Computed values

| Crystal | Space group | Method | Result |
|---|---|---|---|
| N₄YZr₃ | R3̄m | r2SCAN | volume per atom 12.6 A^3/atom |
| Ca₃HfP₂Se₂ | Cmmm | r2SCAN+rVV10 | shear modulus 50 GPa; Young's modulus 122 GPa |